DFT results

gaseous Mg(OH)(OtBu), name: (tert-butoxo)(hydroxo)magnesium by r2SCAN-D4//ωB97X-D3(BJ) (remark: not checked against measurements) => vertical ionization energy 8.74 eV, adiabatic ionization energy 8.48 eV, adiabatic electron affinity 0.55 eV, anion vertical detachment energy 1.31 eV